Computed values

cubic Ti3Te [Pm-3n, no. 223], neutral B interstitial (B_i), supercell of 32 atoms
functional: r2SCAN+SOC
density of states within about 0.4 eV of the Fermi level: 1.128 states/eV per atom

tetragonal zinc orthotitanate, Hf incorporated on the Ti sublattice (HfTi), substitution level 1/4
functional: r²SCAN
lattice constant a: 6.044 Å
lattice constant c: 8.439 Å
mean distance from the doped site to its 6 nearest neighbours: 2.075 Å
change in volume per atom: 2.212 %